Task: estimate the PBE+D3(BJ) result for magnesium-site lithium (LiMg) (next to 3 Bi and 3 Sb) in trigonal BiMg3Sb [P3m1] (-0.8% biaxial strain in the (0001) plane, 1/18 doping) (remark: doubtful: it includes the strain energy of another functional's geometry).
Answer: substitution energy -0.18 eV

Task: estimate the DFT (PBE) result for arsenic-site silicon (SiAs) (next to 3 Cr and 6 Ni) in hexagonal CrNiAs (chromium nickel arsenide) [P-62m] (site fraction 1/9).
Answer: substitution energy -0.52 eV

Task: estimate the MACE-MPA-0 (machine-learned potential) result for indium-site germanium (GeIn) (next to 2 As and 2 P) in monoclinic As5Ga4In2P [Pm] (site fraction 1/4).
Answer: substitution energy 0.90 eV

Q: What does MACE-MPA-0 (machine-learned potential) give for germanium-site antimony (SbGe) in tetragonal GeSi3 [P-4m2] (site fraction 1/8)?
A: The substitution energy is 0.56 eV.

Q: What does DFT (PBE) give for fluorine-site chlorine (ClF) in rhombohedral F3H3Sc2 [R32] (site fraction 1/12)?
A: The substitution energy is 2.75 eV.

Q: What does r²SCAN+D3(BJ) give for bismuth-site lead (PbBi) in demicheleite-(Br) (BiBrS) [Pnma] (site fraction 1/8)?
A: The substitution energy is 0.86 eV.

Task: estimate the vdW-DF-cx result for copper-site nickel (NiCu) in tetragonal MgCuAs (magnesium copper arsenide) [P4/nmm] (site fraction 1/8) (remark: doubtful: it includes the strain energy of another functional's geometry).
Answer: substitution energy -0.20 eV

Task: estimate the DFT (r2SCAN) result for germanium-site aluminum (AlGe) in orthorhombic GeN4SiSn [Imma] (site fraction 1/4).
Answer: substitution energy -1.40 eV